DFT results

[r2SCAN+rVV10] non-crystalline HfO2 with 6.7 surface OH groups per square nanometer, reaction [C4H9S]* + HfCp2Cl2 → Cl* + [C4H9S]Hf(C5H5)2Cl (HfCp2Cl2 = dichlorobis(cyclopentadienyl)hafnium) at a full inhibitor layer of butanethiol (bound by BuSH + OH* → C4H9S* + H2O; 3.3 per nm²), 1.19 nm² cell (remark: an unconfirmed saddle; one patch of a glass that a learned potential made): Bader charge on the reacting S atom in the transition state = -0.69 e, Bader charge on the reacting Cl atom in the transition state = -0.71 e